Calculated properties

Q: What does r²SCAN ΔSCF on r²SCAN+rVV10 geometries give for a Cl atom (bonded to In, and to In of the surface) of intact adsorbed InCl3 on non-crystalline InGaZnO₄ carrying 6.9 OH per nm² of surface (coverage 0.86 × 10¹⁴ cm⁻²) (remark: not checked against measurements; one small patch, and a learned potential made the glass; the surface is metastable, as it has a lower form; partly dissociated, with a bond stretched by over 18%; a bond of the surface opens)?
A: The Cl 2p3/2 binding energy minus that of Cl bonded to In in gaseous InCl₃ is -2.29 eV, the initial-state contribution to the Cl 2p3/2 core-level shift relative to Cl bonded to In in gas-phase InCl₃ is -0.93 eV and the core-hole screening part of the Cl 2p3/2 CLS relative to Cl bonded to In in an isolated InCl₃ molecule is -1.36 eV.